monoclinic Ag1 La2 Ni1 Zn1 in P2_1/m, #11 / DFT (r2SCAN) (remark: metallic, and in good metals electrons carry most of the heat) / bulk over shear modulus: 4.28 / longitudinal sound speed: 3.12 km/s / transverse sound speed: 1.32 km/s / mean sound speed: 1.49 km/s / Debye temperature: 155 K / minimum lattice thermal conductivity: 0.39 W/(m K)
Pr2(HPO3)3·H2O in P21/c / DFT (r2SCAN) / mean Bader charge (Pr): 2.38 e / mean Bader charge (H): -0.10 e / mean Bader charge (P): 3.67 e / mean Bader charge (O): -1.53 e
rhombohedral Al3 La2 Mn1 in R-3m, #166 / DFT (r2SCAN) / nearest neighbours (Mn–Al): 2.84 Å / nearest neighbours (La–La): 3.34 Å
orthorhombic Ag1 In1 La2 Se5 in Cmc2_1, #36 / hybrid DFT (HSE06) / theoretical band gap: 1.6 eV
triclinic C18H19NO in P-1, #2 / r2SCAN+rVV10 shifted to the HSE06 gap / onset of direct absorption at 1 per μm: 4.19 eV / theoretical onset above band gap: 0.10 eV / onset of direct absorption at 10 per μm: 4.24 eV / direct absorption at 589 nm: 0.00 per μm / efficiency of an ideal solar cell 0.5 μm thick by direct absorption: 0.0 %
orthorhombic C4 Nb6 Ni1 in Cmcm, #63 / DFT (r2SCAN) / electrons per atom (filled shells, Nb 4d): 4.0 / band centre from the Fermi level (filled shells, Nb 4d): -3.51 eV / electrons per atom (filled shells, Ni 3d): 8.7 / band centre from the Fermi level (filled shells, Ni 3d): -2.41 eV / electrons per atom (filled shells, C 2p): 3.2 / band centre from the Fermi level (filled shells, C 2p): -4.47 eV
Y4RuAu in C2/c / DFT (r2SCAN) / field gradient Vzz (Ru): 15.1 ×10²¹ V/m² / field gradient's asymmetry (Ru): 0.51 / quadrupole coupling size (Ru): 168 MHz / highest NQR line (Ru): 48.3 MHz
monoclinic Al1 Cu5 in C2/m, #12 / DFT (r2SCAN) / states at the Fermi level: 0.28 per eV per atom